Simulation summary

## Nb2TiSiC4 (P3m1), +0.8% uniaxial strain along [11-20]
SevenNet-l3i5 (machine-learned potential) results
remark: without LO-TO splitting
top zone-centre optical mode: 776 1/cm

## CaAg3Zn2 intermetallic (Cmmm)
vdW-DF2 results
D(E) averaged from about 0.2 eV below to about 0.2 eV above EF: 0.423 states/eV per atom